| Crystal | Symmetry | System | Theory | Remark | Result |
|---|---|---|---|---|---|
| orthorhombic Sn₅Ge₉ | Imm2 | Sb_Sn defect (site 3 of 5), 1 in 10 | GGA-PBEsol | - | density of states N(E) averaged over approximately EF ± 0.4 eV 0.193 states/eV per atom |
| La3Co2Ni4 | C2/m | Y substituting for La (site 2 of 2), 1 in 9 | r²SCAN | - | density of states N(E) averaged over approximately EF ± 0.4 eV 0.817 states/eV per atom |
| monoclinic CaNi₃Sb₂ | C2/m | - | GGA-PBEsol | - | density of states N(E) averaged over approximately EF ± 0.4 eV 0.731 states/eV per atom; arithmetic mean of the Voigt and Reuss shear moduli 27.95 GPa; VRH Young's modulus 75.09 GPa; Hill-averaged Poisson ratio 0.343; speed of sound (longitudinal, polycrystalline) 4.101 km/s; transverse acoustic velocity vT in polycrystalline form 2.002 km/s |
| orthorhombic Ba₂SrPd | Immm | (010) face, 6.1 Å film | GGA-PBEsol | - | density of states N(E) averaged over approximately EF ± 0.2 eV 1.060 states/eV per atom |
| orthorhombic Cu₂CdSiSe₄ | Pmn2₁ | C_Se defect (site 2 of 3), 1 in 16 | GGA-PBEsol | doubtful | calculated maximum bandgap in the neighbourhood of the Fermi energy 0.518 eV |
| AlPSiS | - | Si_Al⁰ defect in a sheet, 48-atom cell | r²SCAN+D4 | doubtful | total magnetic moment per cell 0.490 μB; maximum atom-resolved spin moment 0.020 μB |
| triclinic Ag₃Ga₂AlSeS₅ | P1 | - | GGA-PBEsol | - | hole effective mass (harmonic mean over directions) 0.414 m₀; energy relative to the composition-weighted average of Ag₃Ga₂AlSe₆ and Ag₃Ga₂AlS₆ in their I-4 forms 4.841 meV per atom |
| Ba4SrAu2O8 | I4/mmm | - | SevenNet-l3i5+D3(BJ) (machine-learned potential) | doubtful: the cell and its end members may not have kept one structure | energy relative to the composition-weighted average of Ba₅Au₂O₈ and Sr₅Au₂O₈ in their I4/mmm forms 29.42 meV per atom |
| Co2Pt4Ni3 | C2/m | (100) surface, 12.2 Å film | HSE | - | work function Φ 4.69 eV |
| orthorhombic Sc₃Ir₂Cu | Cmmm | (100) face, 6.8 Å film | DFT-LDA | - | work function Φ 3.60 eV |
| monoclinic InAlSe₂ | Cc | (010) face, 13.0 Å film | HSE | - | ionization potential 5.28 eV |
| TaNiP | Pnma | - | r²SCAN+rVV10 | - | density of states N(E) averaged over approximately EF ± 0.4 eV 0.302 states/eV per atom |